DFT results

1. LiCaRhCl6 (P-31c), compare: mixture: PBEsol PBEsol equilibrium volume 21.77 Å^3/atom, E_form at the PBEsol level -1.519 eV/atom
2. Ta3Ti2Si3 (P6_3/mcm, #193), compare: mixture: PBEsol PBEsol equilibrium volume 15.13 Å^3/atom, E_form at the PBEsol level -0.702 eV/atom, PBEsol max. site moment 0.00 μ_B
3. Sr4GeO6 (R-3c, #167), compare: mixture: PBEsol PBEsol equilibrium volume 14.28 Å^3/atom, E_form at the PBEsol level -2.606 eV/atom
4. Ni2PaB2C (I4/mmm, #139), compare: mixture: PBEsol PBEsol equilibrium volume 10.64 Å^3/atom, E_form at the PBEsol level -0.538 eV/atom
5. Li5Nd3C2 (P4/mmm), compare: mixture: PBEsol (remark: 4f levels left out) PBEsol equilibrium volume 22.55 Å^3/atom, E_form at the PBEsol level -0.031 eV/atom
6. ScPt2Al (Fm-3m), compare: mixture: PBEsol PBEsol equilibrium volume 15.77 Å^3/atom, E_form at the PBEsol level -1.114 eV/atom
7. BaLu2ZnO5 (Pnma), compare: mixture: PBEsol PBEsol equilibrium volume 13.05 Å^3/atom, E_form at the PBEsol level -2.939 eV/atom
8. SnZnLa (P-6m2, #187), compare: structure: PBEsol PBEsol equilibrium volume 25.39 Å^3/atom, E_form at the PBEsol level -0.650 eV/atom
9. LiNaB2O4 (P2_1/c, #14), compare: mixture: PBEsol PBEsol equilibrium volume 9.90 Å^3/atom, E_form at the PBEsol level -2.334 eV/atom
10. KLi6AsSe2 (R-3m), compare: mixture: PBEsol PBEsol equilibrium volume 17.78 Å^3/atom, E_form at the PBEsol level -1.006 eV/atom
11. In2PtY (Cmcm, #63), compare: elements: PBEsol PBEsol equilibrium volume 21.45 Å^3/atom, E_form at the PBEsol level -0.798 eV/atom
12. Ba3Ho2O6 (R-3c), compare: mixture: PBEsol (remark: 4f levels left out) PBEsol equilibrium volume 17.24 Å^3/atom, E_form at the PBEsol level -3.095 eV/atom